Relaxed structures from a DFT study of an In vacancy near the interface of Al2O3 on In0.5Ga0.5As(110)

They can include metastable forms and reference structures, such as a clean host or a free molecule. Learned potentials proposed many of the starting structures, and made any amorphous part.

A periodic cell (Al60As54Ga30H4In23O90, charge +1), relaxed in HSE06:
261
Lattice="11.849 0 0 0 12.4576 0 0.4713 -0.3127 30.4117" pbc="T T T"
As 7.361 8.284 0.146
As 1.607 8.273 0.239
As 7.854 4.179 0.423
As 1.577 12.268 0.39
Ga 9.194 2.016 0.637
Ga 2.958 6.357 0.739
Ga 8.943 6.536 0.746
Ga 8.959 10.047 0.697
As 7.921 12.353 0.935
Ga 2.757 10.256 0.99
Ga 2.42 1.64 1.682
H 8.766 12.341 2.196
As 0.814 3.469 2.313
In 6.161 4.076 2.461
As 10.474 5.867 2.503
In 0.169 7.97 2.501
In 6.147 8.21 2.473
As 4.521 6.129 2.579
In 0.098 12.119 2.573
As 10.687 1.989 2.653
As 10.407 10.047 2.672
As 4.472 10.207 2.693
In 5.959 12.318 2.741
As 4.543 2.004 2.755
Ga 9.075 6.151 4.52
As 1.738 3.883 4.565
As 7.671 4.059 4.608
Ga 3.098 6.054 4.624
As 1.733 8.117 4.608
As 7.617 8.162 4.631
Ga 9.062 2.015 4.694
Ga 8.996 10.211 4.706
As 1.748 12.288 4.655
As 7.692 12.348 4.707
Ga 3.195 1.888 4.842
Ga 3.09 10.201 4.757
In 6.094 3.983 6.716
In 11.917 4.005 6.658
As 4.438 6.012 6.698
As 10.348 6.083 6.666
In 0.127 8.124 6.684
In 6.023 8.106 6.71
As 10.394 10.214 6.729
In 0.141 12.289 6.731
As 10.387 1.901 6.762
As 4.482 10.217 6.781
In 6.106 12.281 6.81
As 4.516 1.896 6.877
As 1.677 3.989 8.744
Ga 9.013 1.91 8.849
As 7.656 3.985 8.809
Ga 3.057 6.055 8.766
Ga 9.022 6.064 8.786
As 1.709 8.142 8.759
As 7.642 8.128 8.773
Ga 3.077 10.22 8.828
Ga 9.018 10.207 8.796
As 1.702 12.292 8.823
Ga 3.049 1.919 8.876
As 7.664 12.285 8.883
As 4.457 6.051 10.793
In 11.966 8.143 10.846
As 4.417 1.918 10.928
As 10.36 1.906 10.927
In 6.033 3.969 10.878
In 11.959 3.978 10.878
As 10.369 6.059 10.869
In 6.045 8.125 10.858
As 4.467 10.208 10.865
As 10.353 10.211 10.859
In 6.012 12.313 10.932
In 11.958 12.286 10.91
As 1.742 3.993 12.939
Ga 8.939 6.035 12.917
Ga 3.104 6.064 12.852
As 1.744 8.143 12.884
Ga 8.882 10.258 12.858
As 7.533 -0.131 13.046
Ga 3.092 1.907 13.033
Ga 8.957 1.904 13.003
As 7.566 3.976 12.992
As 7.592 8.122 12.957
Ga 3.144 10.211 12.954
As 1.751 12.266 12.961
In 11.816 8.151 14.799
As 10.265 10.211 14.838
As 10.339 6.019 14.943
In 11.877 12.241 14.924
As 10.467 1.938 14.985
In 12.019 4.013 15.031
As 4.363 6.073 14.964
As 4.508 10.239 15.04
In 5.989 4.006 15.12
In 6.008 8.108 15.066
As 4.447 1.916 15.151
In 6.179 -0.112 15.356
Ga 2.559 6.343 16.649
Ga 2.767 9.94 16.758
Ga 8.952 10.242 16.919
Ga 2.819 1.964 17.018
As 7.896 3.803 16.969
Ga 8.982 6.004 17.013
As 1.691 12.224 16.959
As 1.077 8.202 17.067
As 7.585 8.06 17.183
Ga 9.562 1.75 17.291
As 1.474 4.162 17.312
As 7.814 -0.063 17.431
O 3.555 6.689 18.241
H 3.486 9.516 18.215
H 7.113 3.884 18.262
O 10.367 10.015 18.29
O 10.74 2.832 18.44
O 9.949 5.567 18.825
O 3.407 1.498 18.902
O 10.491 0.504 19.004
Al 11.293 4.437 19.047
O 4.981 4.147 19.11
Al 11.021 11.374 19.196
Al 2.121 0.174 19.304
Al 3.822 5.406 19.387
Al 3.861 8.034 19.362
Al 7.068 8.516 19.623
O 5.264 9.132 19.585
Al 9.763 9.164 19.738
O 8.083 9.94 19.694
O 0.817 11.226 19.768
Al 11.158 1.852 19.936
O 8.79 7.724 19.853
Al 4.02 2.775 19.964
O 6.297 11.647 20.088
O 1.107 1.413 20.249
O 2.803 4.189 20.212
Al 9.001 6.091 20.228
O 3.252 11.309 20.211
O 2.294 8.417 20.302
O 5.935 2.385 20.421
Al 6.239 4.105 20.365
O 0.715 5.774 20.417
O 4.556 6.676 20.402
Al 4.912 10.671 20.383
O 7.35 5.46 20.499
Al 1.93 10.146 20.532
O 10.934 3.654 20.708
O 11.29 8.594 20.695
Al 6.329 0.761 20.764
O 10.1 10.806 20.763
Al 8.117 11.277 20.759
Al 0.811 7.46 20.881
O 8.06 0.61 21.105
O 6.751 8.021 21.401
Al 1.678 4.704 21.471
Al 5.908 6.437 21.541
O 3.552 2.216 21.646
O 10.669 1.255 21.666
Al 1.862 1.864 21.763
O 9.834 6.006 21.845
O 5.419 4.623 21.863
Al 11.21 10.018 21.973
O 5.252 0.483 22.08
O 5.009 10.254 22.143
Al 9.021 1.493 22.227
Al 10.221 4.279 22.206
O 1.223 10.024 22.151
O 7.777 10.57 22.401
O 1.152 3.28 22.49
O 8.753 3.225 22.608
Al 6.496 9.318 22.556
O 2.629 5.515 22.716
O 0.587 7.157 22.709
O 1.425 0.59 22.943
Al 11.479 0.494 23.031
Al 4.823 2.046 22.968
Al 10.644 7.235 22.968
O 5.179 6.696 23.119
O 10.447 8.962 23.194
Al 4.335 5.117 23.307
O 11.068 11.317 23.295
Al 4.779 11.685 23.254
O 8.949 0.52 23.707
O 11.149 4.471 23.678
Al 1.978 9.738 23.717
O 2.901 8.258 23.847
O 6.456 2.053 23.881
Al 1.974 6.699 23.901
O 4.285 3.494 24.007
Al 7.971 11.469 23.95
O 4.09 0.826 24.148
Al 7.601 3.389 24.11
O 3.212 10.982 24.13
Al 0.469 3.078 24.24
O 6.176 8.793 24.186
O 6.272 11.779 24.209
O 11.19 1.645 24.328
Al 4.548 7.727 24.381
Al 2.353 0.651 24.463
O 10.131 6.78 24.594
Al 10.74 10.124 24.601
O 6.891 4.81 24.692
O 3.642 6.098 24.897
O 0.715 9.769 24.918
O 2.06 2.324 24.96
O 8.895 10.378 24.964
Al 9.531 1.371 25.204
Al 11.242 5.422 25.218
Al 6.038 0.779 25.26
O 8.835 3.003 25.34
O 0.932 6.453 25.39
Al 3.718 2.855 25.537
O 12.072 3.913 25.803
Al 6.572 8.57 25.904
O 2.067 -0.106 26.021
O 7.735 0.565 25.962
Al 3.327 11.106 25.961
O 7.542 7.071 26.081
Al 9.292 7.1 26.133
O 4.836 8.24 26.105
O 5.004 1.857 26.334
Al 6.851 5.38 26.32
O 4.926 11.512 26.321
O 10.799 10.392 26.389
Al 3.818 5.692 26.622
O 3.025 4.065 26.699
O 10.243 5.734 26.739
O 10.141 1.506 26.84
O 2.534 9.791 26.823
Al 0.677 10.012 26.767
Al 9.002 10.175 26.782
O 7.156 9.886 26.922
Al 9.005 3.112 27.14
Al 1.341 3.736 27.126
O 5.39 5.55 27.149
Al 1.205 6.86 27.141
O 9.472 8.44 27.259
O 2.921 7.029 27.434
O 7.751 4.36 27.487
Al 3.756 8.638 27.482
O 12.187 8.332 27.582
Al 7.911 0.398 27.72
Al 5.761 10.787 27.69
Al 1.776 0.422 27.762
O 0.985 2.103 27.846
O 0.791 5.282 27.957
O 9.091 11.547 27.979
O 0.531 11.562 27.961
Al 4.943 1.273 28.098
Al 11.11 1.941 28.21
O 6.282 -0.064 28.301
O 3.374 0.614 28.291
O 8.097 2.035 28.271
O 10.42 3.582 28.308
Al 10.882 5.281 28.326
O 4.767 9.608 28.474
Al 10.684 8.311 28.59
Al 6.994 3.347 28.845
Al 10.746 11.555 28.768
O 5.46 2.651 28.976
O 10.555 6.675 29.328
O 10.747 0.799 29.481
O 10.604 9.873 29.466
H 3.277 4.787 30.232

A periodic cell (Al60As54Ga30H4In23O90, net moment 1 μB), relaxed in HSE06:
261
Lattice="11.849 0 0 0 12.4576 0 0.4713 -0.3127 30.4117" pbc="T T T"
As 7.368 8.268 0.188
As 1.613 4.126 0.28
As 1.632 8.242 0.26
As 7.801 4.137 0.444
As 1.597 12.449 0.372
Ga 8.882 6.431 0.687
Ga 8.955 10.036 0.724
Ga 9.142 1.953 0.805
As 7.796 12.306 0.849
Ga 2.724 10.344 0.939
Ga 2.751 2.053 1.038
Ga 2.749 6.201 1.061
H 8.611 12.293 2.129
In 6.138 4.128 2.514
In 0.237 8.177 2.545
In 6.094 8.264 2.481
In 0.098 0.057 2.565
As 10.662 2.371 2.644
As 10.409 6.13 2.582
As 10.465 10.271 2.642
As 4.483 2.104 2.723
As 4.519 6.181 2.704
As 4.427 10.281 2.666
In 5.894 12.403 2.716
As 1.574 4.127 4.308
As 1.733 -0.025 4.638
Ga 9.101 2.028 4.561
As 7.656 4.075 4.643
As 7.648 8.24 4.597
As 7.646 -0.038 4.674
Ga 9.021 6.145 4.664
As 1.766 8.197 4.665
Ga 3.05 10.324 4.734
Ga 9.007 10.317 4.67
Ga 3 2.16 4.764
Ga 3.057 6.038 4.764
In 0.203 4.093 6.539
In 0.123 -0.029 6.701
As 10.392 2.047 6.694
In 6.063 4.085 6.733
As 10.393 6.139 6.72
In 6.059 8.24 6.699
In 11.949 8.237 6.688
As 4.48 10.334 6.736
As 10.387 10.337 6.715
In 6.062 -0.032 6.767
As 4.446 2.03 6.775
As 4.479 6.161 6.765
As 1.683 4.1 8.739
As 1.712 -0.051 8.787
As 7.656 -0.039 8.834
Ga 3.067 2.041 8.837
Ga 9.04 2.03 8.778
As 7.658 4.09 8.809
Ga 3.065 6.164 8.79
Ga 9.029 6.164 8.797
As 7.664 8.244 8.773
As 1.704 8.251 8.764
Ga 3.076 10.327 8.778
Ga 9.011 10.335 8.775
As 4.461 6.166 10.823
In 6.056 8.234 10.844
As 4.486 10.324 10.8
As 10.362 10.333 10.842
In 11.974 -0.051 10.869
In 6.038 -0.03 10.902
As 4.435 2.027 10.913
As 10.375 2.026 10.873
In 6.047 4.089 10.877
In 11.982 4.089 10.857
As 10.387 6.169 10.884
In 11.971 8.261 10.855
Ga 8.909 10.355 12.849
As 1.747 -0.086 12.935
Ga 8.977 2.032 12.934
As 1.757 4.094 12.935
Ga 3.105 6.178 12.87
Ga 8.993 6.171 12.944
As 1.752 8.263 12.902
Ga 3.159 10.327 12.867
As 7.579 -0.011 13.011
Ga 3.106 2.003 13.016
As 7.599 4.11 12.99
As 7.607 8.229 12.952
In 11.845 -0.111 14.876
As 10.458 2.058 14.928
In 11.942 8.326 14.93
As 10.266 10.293 14.861
As 4.576 10.392 14.886
In 12.04 4.11 15.02
As 4.368 6.167 14.985
As 10.43 6.177 14.983
In 5.998 8.216 15.039
In 5.976 4.086 15.078
As 4.445 1.993 15.156
In 6.233 -0.005 15.311
Ga 2.598 6.454 16.7
Ga 3.009 10.295 16.741
As 1.608 -0.099 16.925
As 7.878 3.884 16.938
Ga 8.937 10.281 16.937
Ga 2.794 2.023 17.022
Ga 9.007 6.059 16.988
As 1.358 8.479 17.146
Ga 9.498 1.852 17.195
As 7.569 8.093 17.169
As 1.471 4.245 17.324
As 7.817 0.004 17.442
H 3.951 10.39 18.017
H 7.125 3.98 18.246
O 3.58 6.629 18.334
O 10.334 9.963 18.304
O 10.734 2.756 18.421
O 9.951 5.519 18.833
O 3.392 1.442 18.9
Al 11.273 4.361 19.02
O 10.445 0.423 19.1
O 4.983 4.05 19.143
Al 10.994 11.308 19.225
Al 2.096 0.128 19.288
Al 3.794 5.272 19.404
Al 3.865 7.839 19.576
Al 7.043 8.437 19.617
O 5.167 9.017 19.59
Al 9.741 9.085 19.741
O 8.053 9.861 19.703
O 0.805 11.155 19.739
Al 11.136 1.78 19.947
O 8.763 7.644 19.868
Al 4.02 2.668 19.993
O 6.272 11.553 20.078
O 2.788 4.07 20.239
Al 9.001 6.011 20.242
O 1.09 1.346 20.264
Al 4.86 10.603 20.343
O 3.208 11.274 20.266
O 5.933 2.285 20.425
Al 6.238 4.002 20.402
O 2.31 8.364 20.359
O 7.349 5.369 20.533
O 0.753 5.719 20.453
O 4.53 6.489 20.517
Al 1.901 10.1 20.551
O 10.921 3.589 20.696
O 11.285 8.515 20.694
Al 6.319 0.661 20.767
O 10.074 10.704 20.786
Al 8.111 11.187 20.778
Al 0.807 7.394 20.924
O 8.044 0.511 21.131
O 6.703 7.935 21.392
Al 1.676 4.614 21.497
Al 5.941 6.311 21.598
O 10.661 1.205 21.707
O 3.541 2.119 21.672
Al 1.845 1.775 21.784
O 5.454 4.492 21.924
O 9.832 5.919 21.862
Al 11.185 9.924 21.99
O 5.247 0.398 22.089
O 4.983 10.175 22.119
Al 9.004 1.406 22.247
Al 10.218 4.184 22.218
O 1.194 9.943 22.164
O 7.76 10.474 22.409
O 1.136 3.193 22.511
Al 6.462 9.242 22.549
O 8.739 3.141 22.617
O 2.632 5.421 22.74
O 0.579 7.082 22.74
O 1.404 0.498 22.962
Al 4.816 1.954 22.991
Al 10.635 7.136 23
Al 11.457 0.41 23.061
O 5.201 6.582 23.166
O 10.426 8.863 23.203
Al 4.335 5.015 23.342
O 11.045 11.226 23.306
Al 4.762 11.596 23.251
O 8.942 0.428 23.724
O 11.134 4.377 23.701
Al 1.967 9.647 23.727
O 2.899 8.168 23.843
O 6.45 1.957 23.893
Al 1.97 6.607 23.923
O 4.272 3.397 24.036
Al 7.96 11.376 23.961
Al 7.588 3.297 24.126
O 3.2 10.889 24.138
O 4.079 0.728 24.16
O 6.15 8.715 24.182
O 6.26 11.683 24.205
Al 0.461 2.981 24.273
O 11.179 1.549 24.37
Al 4.539 7.636 24.396
Al 2.337 0.552 24.483
O 10.12 6.686 24.619
Al 10.724 10.027 24.61
O 6.876 4.719 24.704
O 3.624 6.012 24.916
O 0.702 9.669 24.922
O 2.052 2.227 24.966
O 8.877 10.274 24.968
Al 9.51 1.278 25.234
Al 11.234 5.324 25.248
Al 6.027 0.674 25.27
O 8.819 2.915 25.356
O 0.918 6.372 25.4
Al 3.698 2.758 25.562
O 12.078 3.825 25.83
Al 6.564 8.486 25.899
O 2.055 -0.202 26.044
O 7.729 0.465 25.967
Al 3.32 11.022 25.976
O 7.527 6.984 26.082
O 4.833 8.145 26.116
Al 9.278 7.004 26.159
O 5.016 1.78 26.336
Al 6.833 5.293 26.331
O 4.926 11.434 26.316
O 10.784 10.289 26.387
Al 3.796 5.598 26.639
O 3.004 3.972 26.716
O 10.223 5.635 26.762
O 2.53 9.691 26.818
Al 0.664 9.922 26.777
Al 8.992 10.08 26.789
O 10.103 1.418 26.878
O 7.145 9.795 26.921
Al 1.19 6.784 27.148
Al 8.992 3.031 27.163
Al 1.322 3.641 27.187
O 5.369 5.449 27.158
O 9.456 8.347 27.278
O 2.909 6.943 27.447
O 7.735 4.285 27.499
Al 3.751 8.55 27.492
O 12.169 8.247 27.6
Al 7.927 0.319 27.732
Al 5.761 10.707 27.688
Al 1.762 0.311 27.823
O 0.956 1.985 27.84
O 0.766 5.221 27.951
O 0.527 11.429 27.962
O 9.085 11.449 27.974
Al 4.963 1.186 28.084
O 6.287 -0.148 28.295
O 3.392 0.538 28.255
Al 11.087 1.84 28.262
O 8.055 1.965 28.277
O 10.405 3.492 28.323
Al 10.872 5.186 28.354
O 4.755 9.539 28.471
Al 10.666 8.228 28.616
Al 10.741 11.464 28.778
Al 6.969 3.281 28.866
O 5.437 2.555 29.008
O 10.521 6.584 29.346
H 2.954 3.822 29.43
O 10.74 0.668 29.491
O 10.592 9.79 29.479

A periodic cell (Al60As54Ga30H4In23O90, net moment 1 μB), relaxed in HSE06:
261
Lattice="11.849 0 0 0 12.4576 0 0.4713 -0.3127 30.4117" pbc="T T T"
As 7.375 8.278 0.157
As 1.542 8.197 0.279
As 7.808 4.18 0.436
As 1.561 12.383 0.404
Ga 8.954 10.043 0.727
Ga 9.13 2.015 0.76
Ga 8.928 6.507 0.772
Ga 2.744 6.098 0.861
Ga 2.665 10.255 0.946
As 7.84 12.33 0.855
Ga 2.521 1.873 1.493
As 1.227 3.973 2.079
H 8.676 12.327 2.122
In 6.093 8.224 2.443
In 6.141 4.127 2.499
As 10.495 5.926 2.532
In 0.124 8.078 2.517
As 10.674 2.258 2.643
As 4.489 6.15 2.579
As 4.411 10.221 2.64
In 11.876 12.381 2.561
As 4.583 2.014 2.729
As 10.429 10.2 2.676
In 5.936 12.295 2.702
As 1.827 4.04 4.466
Ga 9.052 6.195 4.517
Ga 9.052 2.029 4.568
As 7.672 4.101 4.618
As 1.732 8.18 4.609
As 7.612 8.224 4.59
As 1.731 12.373 4.619
Ga 3.173 6.157 4.658
Ga 3.059 10.273 4.715
Ga 8.985 10.281 4.68
As 7.653 12.385 4.683
Ga 3.182 1.961 4.775
In 11.919 4.073 6.525
As 10.368 1.978 6.679
In 6.09 4.069 6.701
As 4.478 6.128 6.737
As 10.355 6.158 6.651
In 0.128 8.204 6.674
In 6.053 8.215 6.689
As 4.471 10.3 6.735
As 10.394 10.294 6.711
In 0.136 12.38 6.693
As 4.499 1.99 6.829
In 6.084 12.368 6.778
As 1.672 4.077 8.663
As 1.706 -0.077 8.788
As 7.67 -0.075 8.843
Ga 3.053 2.013 8.836
Ga 9.032 2.005 8.782
As 7.661 4.071 8.794
Ga 3.057 6.145 8.758
Ga 9.034 6.144 8.767
As 1.705 8.23 8.76
As 7.664 8.22 8.76
Ga 3.079 10.305 8.774
Ga 9.029 10.303 8.775
In 11.983 4.074 10.816
As 4.454 6.142 10.796
In 6.054 8.211 10.829
In 11.974 8.238 10.85
As 4.485 10.303 10.797
As 10.364 10.308 10.847
In 11.969 -0.073 10.871
In 6.033 -0.048 10.897
As 4.428 2.013 10.905
As 10.377 2.009 10.867
In 6.046 4.071 10.861
As 10.385 6.15 10.86
Ga 8.903 10.34 12.847
As 1.747 -0.1 12.932
Ga 8.975 2.02 12.929
As 1.751 4.082 12.906
Ga 3.105 6.162 12.854
Ga 8.989 6.154 12.926
As 1.753 8.247 12.894
As 7.601 8.212 12.942
Ga 3.159 10.312 12.865
As 7.574 -0.022 13.006
Ga 3.102 1.992 13.011
As 7.594 4.095 12.977
In 11.846 -0.12 14.876
As 10.457 2.048 14.922
In 11.933 8.31 14.914
As 10.264 10.284 14.856
As 4.571 10.38 14.888
In 12.036 4.105 15.002
As 4.364 6.158 14.974
As 10.418 6.165 14.969
In 5.997 8.206 15.036
As 4.441 1.989 15.15
In 5.976 4.08 15.069
In 6.227 -0.013 15.306
Ga 2.596 6.452 16.695
Ga 2.991 10.277 16.736
As 1.612 -0.1 16.924
As 7.875 3.883 16.93
Ga 8.938 10.28 16.935
Ga 2.792 2.027 17.019
Ga 8.999 6.06 16.983
As 1.338 8.466 17.132
Ga 9.494 1.849 17.191
As 7.566 8.096 17.169
As 1.465 4.247 17.312
As 7.814 0.001 17.434
H 3.92 10.345 18.022
H 7.112 3.976 18.232
O 3.577 6.643 18.331
O 10.335 9.972 18.305
O 10.725 2.763 18.414
O 9.943 5.529 18.825
O 3.39 1.458 18.898
Al 11.26 4.366 19.009
O 10.445 0.433 19.093
O 4.984 4.068 19.146
Al 10.995 11.319 19.225
Al 2.096 0.141 19.288
Al 3.796 5.292 19.408
Al 3.865 7.859 19.57
Al 7.043 8.451 19.622
O 5.172 9.034 19.592
Al 9.742 9.099 19.746
O 8.053 9.876 19.704
O 0.806 11.168 19.741
Al 11.132 1.791 19.943
O 8.763 7.659 19.864
Al 4.019 2.685 19.993
O 6.272 11.57 20.079
O 2.787 4.089 20.237
Al 8.999 6.026 20.239
O 1.088 1.36 20.261
O 3.211 11.291 20.263
O 5.932 2.301 20.427
Al 6.236 4.019 20.409
O 2.311 8.384 20.355
Al 4.863 10.617 20.351
O 7.348 5.384 20.531
O 0.76 5.742 20.46
O 4.53 6.51 20.515
Al 1.905 10.117 20.555
O 10.914 3.605 20.687
O 11.285 8.53 20.7
Al 6.316 0.677 20.774
O 10.075 10.72 20.786
Al 8.109 11.202 20.781
Al 0.811 7.414 20.934
O 8.042 0.527 21.13
O 6.706 7.952 21.397
Al 1.679 4.637 21.499
Al 5.938 6.33 21.603
O 10.658 1.219 21.702
O 3.54 2.139 21.672
Al 1.844 1.795 21.779
O 5.452 4.514 21.927
O 9.831 5.939 21.857
Al 11.187 9.943 21.994
O 5.241 0.413 22.09
O 4.982 10.189 22.122
Al 9.003 1.423 22.247
Al 10.214 4.203 22.212
O 1.198 9.959 22.168
O 7.759 10.491 22.412
O 1.132 3.213 22.505
O 8.737 3.158 22.614
Al 6.462 9.257 22.556
O 2.631 5.438 22.749
O 0.58 7.101 22.75
O 1.403 0.523 22.962
Al 4.813 1.969 22.997
Al 10.634 7.158 22.999
Al 11.456 0.43 23.057
O 5.195 6.605 23.169
O 10.426 8.885 23.206
O 11.047 11.247 23.305
Al 4.757 11.611 23.254
Al 4.335 5.035 23.353
O 8.939 0.446 23.723
O 11.132 4.403 23.693
Al 1.968 9.664 23.734
O 6.443 1.971 23.899
Al 1.971 6.622 23.939
O 2.896 8.183 23.852
O 4.27 3.414 24.04
Al 7.956 11.395 23.964
Al 7.582 3.312 24.125
O 3.204 10.902 24.145
O 4.07 0.744 24.159
O 6.15 8.733 24.189
O 6.256 11.699 24.205
Al 0.452 3.005 24.264
O 11.175 1.572 24.361
Al 4.538 7.654 24.408
Al 2.331 0.586 24.485
O 10.118 6.71 24.618
Al 10.725 10.051 24.613
O 6.881 4.743 24.694
O 3.624 6.029 24.927
O 0.7 9.691 24.925
O 2.046 2.259 24.974
O 8.878 10.297 24.971
Al 9.504 1.296 25.232
Al 11.228 5.351 25.243
Al 6.011 0.678 25.288
O 8.816 2.932 25.353
O 0.919 6.381 25.418
Al 3.699 2.785 25.571
O 12.058 3.844 25.822
Al 6.563 8.51 25.909
O 2.051 -0.172 26.041
O 7.724 0.482 25.972
Al 3.322 11.054 25.981
O 7.533 7.011 26.082
O 4.83 8.174 26.123
Al 9.283 7.037 26.162
O 4.999 1.793 26.343
Al 6.843 5.318 26.322
O 4.932 11.471 26.315
O 10.787 10.327 26.389
O 3.001 3.995 26.727
Al 3.798 5.621 26.659
O 10.228 5.663 26.76
O 2.529 9.726 26.823
Al 0.664 9.948 26.781
Al 8.994 10.11 26.795
O 10.115 1.446 26.867
O 7.145 9.825 26.925
O 5.379 5.475 27.144
Al 8.992 3.054 27.159
Al 1.315 3.665 27.157
Al 1.188 6.795 27.175
O 9.464 8.379 27.28
O 2.906 6.969 27.45
O 7.744 4.311 27.492
Al 3.744 8.576 27.5
O 12.171 8.272 27.592
Al 7.916 0.343 27.739
Al 5.758 10.735 27.694
Al 1.761 0.343 27.816
O 0.966 2.031 27.869
O 0.771 5.214 27.981
O 0.524 11.471 27.97
O 9.085 11.482 27.98
Al 4.947 1.214 28.107
Al 11.086 1.867 28.25
O 6.28 -0.121 28.306
O 3.383 0.541 28.27
O 8.064 1.989 28.276
O 10.406 3.517 28.326
Al 10.861 5.216 28.355
O 4.751 9.568 28.47
Al 10.677 8.257 28.623
Al 10.739 11.496 28.791
Al 6.972 3.31 28.862
O 5.441 2.596 28.987
O 10.54 6.617 29.34
O 10.738 0.712 29.493
O 10.599 9.821 29.483
H 3.496 4.887 30.014
